InNi₉Sb₂ (space group P4/mmm, No. 123) by DFT (r2SCAN) -> imaginary part of the interband dielectric function at 0.5 eV 36, imaginary part of the interband dielectric function at 0.75 eV 60, imaginary part of the interband dielectric function at 1 eV 73, imaginary part of the interband dielectric function at 1.25 eV 59, imaginary part of the interband dielectric function at 1.5 eV 42, imaginary part of the interband dielectric function at 2 eV 19